{"formula": "GaBr⁺ → Br⁺ + Ga (gas phase)", "xc": "ωB97M-V//ωB97X-D3(BJ)", "remark": "not checked against measurements", "dissociation energy D_0 [eV]": 6.19}
{"formula": "hexagonal WC", "sg": "P-6m2", "xc": "r²SCAN", "remark": "not checked against measurements", "areal ballistic conductance for transport normal to the (0001) plane [×10¹⁵ S/m²]": 0.224, "areal ballistic conductance for transport normal to the (10-10) plane [×10¹⁵ S/m²]": 0.269, "areal ballistic conductance for transport normal to the (11-20) plane [×10¹⁵ S/m²]": 0.269, "areal ballistic conductance for transport normal to the (10-11) plane [×10¹⁵ S/m²]": 0.271, "ballistic conductance per area, mean over all planes [×10¹⁵ S/m²]": 0.267}
{"formula": "second transition state in the aqueous cleavage of the Si-H bond of Si-H on the dimer of a nine-atom cage cut from Si(100) and capped with H (a cluster model of silicon) by OH⁻", "case": "3 further explicit waters, etchant at 1 mol/L, associative path; at this point: Si-H breaks", "xc": "ωB97M-V/SMD//B3LYP-D4", "Si-H Wiberg bond order (bond to the leaving group)": 0.16, "intrinsic atomic orbital partial charge on the central silicon atom [e]": 0.58, "IAO charge on the leaving H [e]": -0.43}
{"formula": "process GaH₂(g) + e⁻ → GaH(g) + H⁺(g) + 2e⁻", "xc": "PBE0-D3(BJ)//ωB97X-D3(BJ)", "remark": "not checked against measurements", "thermodynamic threshold energy at 0 K [eV]": 15.31}
{"formula": "In₂O₃ in the amorphous state", "case": "In atom (bonded to 6 O at 2.12 to 2.44 Å), non-defective cell, melt-quench realization 3", "xc": "HSE06 on r2SCAN geometries", "remark": "such values missed their lab check, which had only other elements; a learned potential made the glass", "indium-115 quadrupolar coupling C_Q [MHz]": 210}
{"formula": "Pd_3 cluster on the clean m-HfO₂(-111) surface", "case": "lowest-energy structure found, unreacted with the surface", "xc": "r2SCAN+rVV10", "remark": "this method missed its lab check", "Eb = [n E_adatom/slab − E_cluster/slab − (n − 1) E_slab]/n [eV]": 0.40, "reaction energy for cluster(N) → cluster(N−1) + isolated adatom, all adsorbed [eV]": 0.87, "binding energy per atom relative to free atoms (positive = bound) [eV]": 2.78}
{"formula": "(0001)-oriented wurtzite-type AlN between Re(0001) electrodes at zero bias", "case": "8 cation planes thick, hcp Re strained to fit the film, abrupt single-domain model, planes counted from the interface that the polarization points away from", "xc": "r2SCAN+rVV10", "remark": "not checked against measurements", "DOS(EF) of cation plane 1 [per eV per cation]": 0.0063, "DOS(EF) of cation plane 2 [per eV per cation]": 0.00049, "DOS(EF) of cation plane 3 [per eV per cation]": 5.7e-05, "DOS(EF) of cation plane 4 [per eV per cation]": 9e-06, "DOS(EF) of cation plane 5 [per eV per cation]": 4.3e-05, "DOS(EF) of cation plane 6 [per eV per cation]": 0.00023}
{"formula": "gas-phase dissociative ionization e⁻ + MeN=CH2 → H2CN⁺ (rearranged) + CH3 + 2 e⁻", "case": "parent molecule: N-methylmethanimine", "xc": "CCSD(T)//ωB97X-D3(BJ)", "thermodynamic threshold energy at 0 K [eV]": 10.41}
{"formula": "amorphous SiO2 with 4.1 OH per nm²", "case": "band of the Si-O stretch of O bonded to Hf and Si (one mode per cell) at the reacting site before the step O-H* + O-Hf(NEtMe)3* → (O)2Hf(NEtMe)2* + HNEtMe (earlier: Hf(NEtMe)4 binds at O-H and loses NEtMe as HNEtMe), 1.5 nm² cell", "xc": "rev-vdW-DF2", "remark": "such values missed their lab check in r2SCAN+rVV10; one small patch, and a learned potential made the glass", "harmonic normal-mode frequency [cm-1]": 949}
{"formula": "aqueous cleavage of the Si-O bond of Si-OH at a corner of the cage Si4O6, whose other corners bear H (a cluster model of SiO2) by H3PO4", "case": "3 added explicit waters, c(etchant) = 1 mol/L, along the associative path", "xc": "ωB97M-V/C-PCM//B3LYP-D4", "remark": "this method missed its lab check; the change with temperature is unreliable", "log₁₀(k_TST/s⁻¹) per bond (80 °C, [etchant] = 1 M)": 3.9, "log₁₀(k_TST/s⁻¹) per bond (160 °C, [etchant] = 1 M)": 3.6}
{"formula": "ClO⁺ formation from gas-phase HOCl (e⁻ + HOCl → ClO⁺ + H + 2e⁻)", "xc": "PBE0-D3(BJ)//ωB97X-D3(BJ)", "remark": "not checked against measurements", "thermodynamic threshold energy at 0 K [eV]": 14.59}
{"formula": "ZrO2", "sg": "Pca21", "case": "S on O's site, on the 4a site with 3 Zr + 1 O neighbours at a mean 2.23 Å", "xc": "HSE", "remark": "this charge state isn't settled", "closest sulfur–oxygen distance, charge state +4 [angstrom]": 1.57, "S dopant offset from the lattice site at q = +4 [angstrom]": 1.22, "closest sulfur–oxygen distance, charge state +2 [angstrom]": 1.67, "S dopant offset from the lattice site at q = +2 [angstrom]": 0.26, "closest sulfur–zirconium distance, charge state 0 [angstrom]": 2.36, "S dopant offset from the lattice site at q = 0 [angstrom]": 0.45}
{"formula": "one N atom replacing one O atom in a-InGaZnO₄ at a reduced density of 4.75 g/cm³", "case": "O site, original bond lengths 2.06 Å (Zn), 2.07 Å (In), 2.09 Å (In)", "xc": "r²SCAN", "remark": "a learned potential made the glass; not checked against measurements, and a related check on crystals missed; one site in one model", "incorporation energy of ½N₂ into the O vacancy (initial charge 0, final charge -1, Fermi energy at the CBM, negative if exothermic) [eV]": 1.22, "incorporation energy of ½N₂ into the O vacancy (initial charge +2, final charge -1, Fermi energy at the CBM, negative if exothermic) [eV]": 0.59}
{"formula": "calcium-doped ZrO₂ in the polar Pca2_1 phase, Ca on 3.12% of cation sites with compensating V_O on 1.56% of O sites", "case": "film orientation (001), biaxial strain -1%, one Zr₃₁CaO₆₃ SQS, switching path: uniform, polar ↔ spacer layer swap", "xc": "r2SCAN+rVV10", "anion switching displacement relative to the cations (mean) [angstrom]": 0.551, "average dynamical charge per anion along the switching path [e]": -2.02}
{"formula": "molybdenite (molybdenum(IV) sulfide)", "sg": "P6₃/mmc", "case": "Pb(Mo) center", "xc": "DD-RSH-CAM", "closest lead–sulfur distance, charge state 0 [angstrom]": 2.59, "Pb dopant offset from the lattice site at q = 0 [angstrom]": 0.05, "closest lead–sulfur distance, charge state -1 [angstrom]": 2.56, "Pb dopant offset from the lattice site at q = -1 [angstrom]": 0.07, "closest lead–sulfur distance, charge state -2 [angstrom]": 2.56, "Pb dopant offset from the lattice site at q = -2 [angstrom]": 0.08}
{"formula": "hydrogen-passivated silicon (110) surface outside the reaction site", "case": "reaction Ge2H6(g) → GeH3* + GeH3* (dissociative adsorption) at two bonded surface atoms (bare Ge and bare Ge), 1.25 nm² slab cell", "xc": "rev-vdW-DF2//r2SCAN+rVV10", "remark": "not checked against measurements; other bonds change too; the product isn't quite the equation's", "energy change on going from the separated reactants to the product [eV]": -0.41}
{"formula": "amorphous multicomponent oxide with In, Ga and Zn cations in a mole ratio of 4:2:3", "case": "O atom (bonded to 2 In and 2 Zn; 2.75 Å from the defect) at an O vacancy holding one H (charge -1; as H on metal; the missing O was bonded to 2 In and 1 Ga; nearest metals Ga at 1.7 Å, In at 2.1 Å, Zn at 2.7 Å, In at 3.4 Å and Zn at 3.5 Å)", "xc": "HSE06 on r2SCAN geometries", "remark": "such values missed their lab check; a learned potential made the glass; it may ionize in a larger cell; metals trap two of the electrons, and in HSE06 such forms are almost never as stable as charge +1; includes a lasting rearrangement of the glass; the sign means little, as η is near 1", "¹⁷O quadrupolar coupling constant C_Q [MHz]": -2.37}
{"formula": "the aqueous equilibrium [Zr(H2O)8]⁴⁺ ⇌ [Zr(OH)(H2O)6]³⁺ + H2O + H⁺", "xc": "ωB97M-V/SMD//B3LYP-D4 with 12 explicit outer waters", "remark": "this method missed its lab check; the method's mean absolute error on like measurements is 1.6 log units; a structure keeps a stray imaginary mode", "acid ionization constant (pK_a) at 25 °C": -1.0, "standard Gibbs energy of reaction (ΔrG°) at 25 °C [kJ mol⁻¹]": -6.0}
{"formula": "the reaction CH2C(O)O* + O* → CHC(O)O* + OH* on Ru(10-15)", "xc": "rev-vdW-DF2", "remark": "this method missed its lab check", "Ea relative to separately adsorbed reactants [eV]": 1.52}
{"formula": "tetragonal ZrO₂ (P42/nmc) whose cation sites are 12.5% Gd and 6.25% Ti and whose O sites are 3.12% vacant for charge compensation", "case": "σ = 0, single SQS configuration, Zr₂₆Gd₄Ti₂O₆₂", "xc": "HSE", "remark": "not checked against measurements; the tetragonal cell is distorted, and is tetragonal only on average; 4f levels left out", "calculated energy band gap (counting any defect levels) [eV]": 5.05}
{"formula": "4H-SiC", "sg": "P63mc", "case": "interstitial Mo, net spin 3 μB at charge +3 and 2 μB at charge +2", "xc": "HSE", "remark": "the spin is unsure; such barriers missed their lab check, and real ones can be far lower", "classical hole capture barrier at charge +2 from the configuration coordinate diagram [eV]": 0.00, "Marcus-theory energy barrier to hole capture, initial charge +2 [eV]": 0.00}
{"formula": "α-aluminium oxide", "case": "Si(Al) center, direction-averaged, q = +1, n_def = 1e20 cm⁻³, carrier-phonon scattering not included", "xc": "HSE06 (partly with r2SCAN force constants) + T-matrix and Boltzmann transport", "remark": "the same calculation in r2SCAN missed its lab check on dopants that give free carriers; the defect's scattering is probably a little low", "κph at T = 200 K [W/m·K]": 68.4, "κph at T = 400 K [W/m·K]": 24.9, "κph at T = 600 K [W/m·K]": 15.9}
{"formula": "β-Si₃N₄(0001) surface with OH and NH densities of 6.0 and 6.0 nm⁻², respectively", "case": "reaction O-[C3H9Si]* + Hf(NMe2)4 → O-Hf(NMe2)3* + [C3H9Si]NMe2 (Hf(NMe2)4 = tetrakis(dimethylamido)hafnium) at a full inhibitor layer of (dimethylamino)trimethylsilane (bound by SiMe3(NMe2) + H* → SiC3H9* + C2H7N; 2.0 per nm²), less one molecule per cell,, lateral cell area: 1.50 nm²", "xc": "optB88-vdW//r2SCAN+rVV10", "remark": "not checked against measurements; the slab has a lower form", "E(adsorbed products) − E(separated reactants) [eV]": -1.41}
{"formula": "C54 TiSi2", "sg": "Fddd", "case": "Ge migration by the vacancy mechanism, path: the lowest for long-range travel along one line, on Si's site, paired with a vacancy of Si", "xc": "GGA-PBEsol", "remark": "a rival form or path lies close; not checked against measurements", "lowest principal value of the migration dipole tensor, P_saddle − ⟨P_ground⟩ with the ground state averaged over its orientations (positive when it dilates the lattice) [eV]": -3.4, "intermediate principal value of the saddle-point elastic dipole tensor relative to the orientation-averaged ground state (positive = expansive) [eV]": 2.8, "largest eigenvalue of ΔPij = Pij(saddle) − ⟨Pij(ground state)⟩ averaged over orientations (positive for lattice expansion) [eV]": 5.2}